Q: What does rVV10 give for a sheet of SnAt2 (two layers, parallel, At over At)?
A: The interlayer binding energy of the bilayer is 0.188 J/m2.

Task: estimate the PBEsol+D3(BJ) result for a sheet of Ga2TeSe (two layers, turned 180°, Se over Te).
Answer: interlayer binding energy of the bilayer 0.321 J/m2

Q: What does LDA give for a sheet of SrH2S2 (two layers, turned 180°, H over H)?
A: The interlayer binding energy of the bilayer is 0.043 J/m2.

Q: What does PET-OMAD-S+D3(BJ) (machine-learned potential) give for a nanosheet of Sb2SSe2 (two layers, turned 180°, Se over Se)?
A: The interlayer binding energy of the bilayer is 0.390 J/m2.